First-principles data

Compound	Space group	Case	Method	Result
FeSi	Pm-3m	-2% biaxial strain in the (110) plane	CHGNet 0.3.0 (machine-learned potential)	lowest optical phonon frequency at Γ (imaginary shown as negative) 70.38 cm⁻¹
Al2Hg	Fm-3m	-	WC	mean atomic volume 20 Å³ per atom
ordered Mg0.5Zn0.5O	P4/nmm	at 2 GPa	SevenNet-0 (machine-learned potential)	mean atomic volume 10 Å³ per atom
RbCsZn2P2	P-3m1	-	r2SCAN+rVV10	m_h* (harmonic average over directions) 0.221 m0
GeSi3C3Sn	Cm	+0.5% biaxial strain in the (010) plane	HSE	computed band gap 0.6 eV
AlLaSe2	P21/m	-	GGA-PBEsol	conduction-band effective mass 0.33 m0
Cl4GaSeTa	C2	-	rev-vdW-DF2	computed smallest valence-to-conduction band gap at the same k-point 1.990 eV
BaGePtSr	R3m	-	HSE	DOS within ~0.2 eV of E_F 0.490 states/eV per atom; ⟨v_F⟩ 3.653 10⁵ m/s